{"compound": "B1 magnesium selenide", "method": "HSE06, on the structure from r2SCAN+rVV10", "ion-clamped dielectric constant from the HSE06 hybrid functional": 5.88, "observed": "electronic permittivity = 5.95 (rock-salt)"}